* bulk InF3 [R-3c], etch reaction InF3(s) + 3 H(Me2amd)(g) → In(Me2amd)3(g) + 3 HF(g) (Me2amd = N,N'-dimethylacetamidinate): rev-vdW-DF2//r2SCAN+rVV10 (remark: only r2SCAN+rVV10 has a lab check's verdict) overall energy of reaction per atom etched 2.45 eV
* 3-atom Co cluster on the Cu(111) surface, lowest flat-lying form: r2SCAN+rVV10 d<sub>min</sub>(Co-Co) in the cluster 2.38 angstrom, nearest-neighbor distance to a surface Cu atom 2.36 angstrom, cluster charge by Bader (QTAIM) partitioning 0.39 e, sum of the Hirshfeld spin moments of the cluster atoms 6.3 Bohr magnetons, energy to detach the cluster from the support with its shape held frozen (positive if bound) 6.19 eV
* 2H-MoSe<sub>2</sub>:V (P63/mmc, [V] = 5.0×10²⁰ cm⁻³, 3.12% of Mo sites), bulk layered crystal, periodic array of neutral dopants, at the undoped r2SCAN+rVV10 lattice, no spin-orbit coupling: LAK on r2SCAN+rVV10 geometries (remark: not checked against measurements; the sampled k-points may miss some valleys) Fermi level position below the valence band maximum of the undoped host at the same hole concentration with a jellium background 0.243 eV
* bare Co(0001), surface Co atom (bonded to 9 Co, and to Cl of the adsorbate; 0.1 Å above the adsorbate-free surface's top heavy atom; one of 6 alike) beside intact adsorbed MoCl5, coverage 1.19 per nm²: r2SCAN ΔSCF on r2SCAN+rVV10 geometries (remark: its lab check passed, but had no case like this; at best metastable, as a reacted form is lower; about the mean of a spin-split line) Co 2p3/2 core-level shift with respect to the substrate line -0.20 eV, Co 2p3/2 BE shift from the substrate line (initial-state part only) -0.18 eV, Co 2p3/2 core-level shift from the substrate line (final-state part only) -0.02 eV
* a-InGaZnO<sub>4</sub> obtained at a quenching rate of 270 K ps⁻¹, O atom (bonded to 2 In and 1 Zn; to 2 In and 2 Zn without the defect; 3.41 Å from the defect) at an O vacancy holding two H (charge +2; as one H on metal and a hydroxyl; the missing O was bonded to 1 In, 1 Ga and 2 Zn; nearest metals Ga at 1.8 Å, Zn at 2.1 Å, In at 2.3 Å, Zn at 2.5 Å and Zn at 3.3 Å): DFT-r2SCAN (remark: such values missed their lab check; a learned potential made the glass) oxygen-17 quadrupolar coupling C_Q 4.47 MHz, electric-field-gradient (EFG) asymmetry η 0.44
* clean Si(001)-(2×1) surface, reaction BH3(g) → BH2* + H* (dissociative adsorption) at neighbouring atoms of two dimers in one row (bare Si and bare Si), 2.36 nm² cell: rev-vdW-DF2//r2SCAN+rVV10 (remark: not checked against measurements; the path was followed in a higher electronic state) E(product) − E(separated reactants) -1.68 eV
* F<sub>2</sub>(ads) on freestanding ML-MoS<sub>2</sub>, coverage 0.72 per nm², intact: r2SCAN+rVV10 (remark: not checked against measurements; at best metastable, as a reacted form is lower in r2SCAN+rVV10) adsorption energy E<sub>ads</sub> (negative = exothermic) -0.12 eV
* gas-phase reaction BH2F → BF + H2: rev-vdW-DF2//PBE0-D3(BJ) (remark: not checked against measurements) ΔH<sub>rxn</sub> at 298 K 206.0 kJ/mol
* a-Ga-Zn-O (cation ratio Ga:Zn = 1:2), O atom (bonded to 2 Ga and 2 Zn at 1.92 to 2.24 Å), defect-free, quenched sample 1: DFT-r2SCAN (remark: such values missed their lab check; a learned potential made the glass) oxygen-17 quadrupolar coupling C_Q -3.19 MHz, electric-field-gradient (EFG) asymmetry η 0.81
* clean W(110) surface, SiH3(NSi2H6) adsorbed on a full inhibitor layer of (dimethylamino)trimethylsilane (bound by SiMe3(NMe2) → SiC5H14N* + ½ H2; 2.0 per nm²), less one molecule per cell,, 1.48 nm² cell: transition-state theory on optB88-vdW//r2SCAN+rVV10 (remark: not checked against measurements; with estimated vibrations) activation energy of non-dissociative desorption at 250 °C (Arrhenius) 5.56 eV, log10 of the molecular desorption rate constant in s⁻¹ at 150 °C -44.7, log10 of the molecular desorption rate constant in s⁻¹ at 250 °C -32.0, log10 of the molecular desorption rate constant in s⁻¹ at 350 °C -23.4
* bare TiN(100) slab, reaction Mo(PhEt)2 → Mo(PhEt)* + PhEt* (Mo(PhEt)2 = bis(ethylbenzene)molybdenum), 1.16 nm² cell: optB88-vdW//r2SCAN+rVV10 (remark: r2SCAN+rVV10 missed its lab check on barriers; a structure isn't fully relaxed; from a constrained structure, not a true saddle) transition-state energy relative to the separated reactants -0.16 eV
* reaction RhCp(CO)2* → Rh(CO)2* + (Cp)* on Rh(111): harmonic transition-state theory on RPBE//rev-vdW-DF2 (remark: it probably has a faster way to split; DFT didn't follow the whole path) log10 of the rate constant of the forward reaction in s⁻¹ at 200 °C 6.4, log10 of the rate constant of the forward reaction in s⁻¹ at 300 °C 7.4, log10 of the rate constant of the forward reaction in s⁻¹ at 400 °C 8.2, log₁₀(k_−1/s⁻¹), reverse step, per site with θ = 1 for each reacting adsorbate, T = 300 °C 6.1, log10 of the reactive uptake coefficient per gas-surface collision at T = 300 °C 0.0
* isolated Rh atom on defective free-standing ML InSe (one V_Se, upper face), where it lands from above: r2SCAN+rVV10 (remark: this method missed its lab check) vertical displacement from the sheet midplane, upward positive 2.69 angstrom
* an adlayer of Cp on Al/Sc-terminated Al3Sc(111), 2.03 nm² cell: rev-vdW-DF2 (remark: the surface itself rearranges; at best metastable in rev-vdW-DF2; a forced packing, past saturation) work function at a coverage of 3.9 per nm² 4.13 eV, mean net charge per adsorbate from Bader analysis, coverage 3.9 per nm² -0.64 e
* HCN* on Co/Si-terminated CoSi<sub>2</sub>(110): r2SCAN+rVV10//rev-vdW-DF2 (remark: the same calculation in rev-vdW-DF2 missed its lab check) E<sub>ads</sub> (negative if bound) -1.75 eV, energy of formation from CH<sub>4</sub>(g), NH<sub>3</sub>(g) and H<sub>2</sub>(g) 1.84 eV
* gas-phase dissociative attachment (e + Ti(CF<sub>3</sub>)Cl<sub>3</sub> → CF<sub>3</sub>⁻ + TiCl<sub>3</sub>): B2GP-PLYP-D3(BJ)//ωB97X-D3(BJ) (remark: not checked against measurements) thermodynamic energy threshold E<sub>thr</sub> at 0 K 0.44 eV
* Ru(0001) clean surface, reaction Cu(acac)2 → Cu(acac)* + acac* (dissociative adsorption), 1.01 nm² cell: r2SCAN+rVV10 (remark: not checked against measurements) E(product) − E(separated reactants) -3.59 eV
* gas-phase reaction Sr(allyl)2 → Sr(allyl) + allyl: r2SCAN-D4//PBE0-D3(BJ) (remark: not checked against measurements) BDE at 298 K 221.5 kJ/mol
* Si2N2O [Cmc21], vacancy of O next to a vacancy of Si, charge -3, spin 1/2, about C1 symmetry, nucleus: O with 2 Si at 1.63 Å, 4.28 Å from the atom with the most spin: DFT-HSE06 isotropic hyperfine interaction with the oxygen-17 nucleus -3.91 MHz, ¹⁷O anisotropic HFCC A<sub>aniso</sub> (A∥ = A<sub>iso</sub> + 2A_aniso) -0.73 MHz, oxygen-17 quadrupole coupling constant (QCC) -5.51 MHz, EFG asymmetry (V<sub>xx</sub> − V<sub>yy</sub>)/V<sub>zz</sub> 0.05, site spin magnetisation (Voronoi-cell integration) 0.005 electrons, l = 1 component of the spin population in the atom's PAW sphere 0.003 electrons
* beta-trisilicon tetranitride, H-Ti pair (H<sub>i</sub>–Ti<sub>Si</sub>), charge 0, Cs symmetry, local vibrational mode: the 2nd highest of 3, a bend or wag of H across its bond to N: RPBE at r2SCAN's lattice (remark: may lie within the host's longitudinal optical band) harmonic vibrational frequency 1118 cm⁻¹
* pre-reactive complex in the gas-phase reaction of HCl with SiH(NH<sub>2</sub>)<sub>3</sub> to give H<sub>2</sub> and SiCl(NH<sub>2</sub>)<sub>3</sub>, singlet; second reactant: a molecular model of a hydride on nitride; surface modeled: silicon nitride: r2SCAN-D4//ωB97X-D3(BJ) (remark: not checked against measurements) H(298 K) − ΣH(free reactants, 298 K) -39.9 kJ/mol
* the gas-phase reaction Zr(NEtMe)4 → ZrH(NEtMe)3 + MeN=CHMe: PBE0-D3(BJ) size of the imaginary frequency along the reaction coordinate at the transition state 137 cm⁻¹, C···H separation in the TS structure for the bond undergoing scission 2.072 angstrom, Zr···N separation in the TS structure for the bond undergoing scission 2.494 angstrom, internuclear distance of the partially formed Zr-H bond in the activated complex 1.954 angstrom
* one Mo atom on substrate-free monolayer 1H-MoSe<sub>2</sub> with an isolated O_Se point defect in the top Se sublayer: rev-vdW-DF2 on r2SCAN+rVV10 geometries (remark: not checked against measurements; assumes that the spin changes freely) permeation barrier across the sheet, referenced to the lowest-energy site 2.09 eV
* Ta vacancy in a stack of amorphous Al2O3 between TaN(001) electrodes with 4.8 more O per nm², in the electrode's outer plane at interface 1, at a site bonded to 5 N + 1 O, 8.0×10¹³ per cm²: DFT-r2SCAN (remark: one site in one model; only its sign was checked against measurements) electron barrier shift (positive for an increase in effective work function) 0.24 eV
* the aqueous cleavage of the Sb-O bond of Sb(OH)2-OSb(OH)2 (a cluster model of the native oxide of a III-V compound of Sb) by water, 3 further explicit waters, in pure water, an alternative to the lowest path found, associative path: PBE0-D3(BJ)/SMD//B3LYP-D4 (remark: this method missed its lab check; rough, as a constrained structure stands in for a saddle) Gibbs free energy barrier at 25 °C (largest rise from the reactants or any preceding minimum) 70.0 kJ/mol
* gas-phase reaction AlH2(tBu) → AlH3 + Me2C=CH2: ωB97M(2)//PBE0-D3(BJ) (remark: not checked against measurements) heat of reaction at 298 K (ΔH, negative if exothermic) 85.9 kJ/mol
* perovskite SrTiO3 with 1 Ti for Sr and 1 Sr vacancy in 8 formula units, lowest arrangement found, stress-free, space group P1, pseudocubic axes a ≤ b ≤ c: r2SCAN+rVV10 (remark: not checked against measurements; functionals give different space groups; the cell is polar, so this may be a frozen ferroelectric's response; omits the quantum motion that keeps real SrTiO3 non-polar; includes local shifts around the defects) ionic contribution to the polarization based on formal charges 46.4 μC/cm2
* bare cubic TaN(100), distorted versus amorphous SiO2 with 4.1 OH per nm², initial uptake of methoxo(methyl)bis(methylcyclopentadienyl)hafnium with no inhibitor, precursor at 10 Pa: transition-state theory on optB88-vdW//r2SCAN+rVV10 (no better than guessing on published processes) (remark: r2SCAN+rVV10 missed its lab check on sticking probabilities; first steps on ideal surfaces, not a film's selectivity; one patch of a glass that a learned potential made; the reference surface relaxed to a lower form; the slab has a lower form; this approach missed its lab check on selectivity; uptake on TaN(100) may be too high) log₁₀ of the uptake selectivity ratio, TaN(100) over SiO<sub>2</sub>, at 150 °C 0.0, log₁₀ of the uptake selectivity ratio, TaN(100) over SiO<sub>2</sub>, at 250 °C 0.0
* gaseous AlH2(nBu), name: butyldihydridoaluminium: ωB97M-V//ωB97X-D3(BJ) C 2p contribution to the hole orbital after ionisation without geometry relaxation 57 %, H 1s contribution to the hole orbital after ionisation without geometry relaxation 25 %, Al 3p contribution to the hole orbital after ionisation without geometry relaxation 13 %, r<sub>rms</sub> of the orbital vacated on vertical ionisation 1.8 angstrom
* Mo(OH) → Mo + OH (gas phase): PBE0-D3(BJ)//ωB97X-D3(BJ) (remark: not checked against measurements) D_0 3.47 eV
* free-standing (110) slab of monoclinic (P21/c) ZrO<sub>2</sub> with 8 cation layers, bare: r2SCAN+rVV10 (remark: not checked against measurements) surface stress along the 5.29 Å cell edge (tensile positive) -2.70 N/m, surface stress ⊥ 5.29 Å cell edge (+ tensile, − compressive) 1.62 N/m, absolute off-diagonal component of the surface stress tensor, with one axis along the 5.29 Å cell edge 0.20 N/m
* the reaction C2H6* → 2 CH3* on Si/Ti-terminated C54-TiSi2(131) (axes a < b < c): rev-vdW-DF2 (remark: not checked against measurements) energy of reaction with all species adsorbed separately 0.13 eV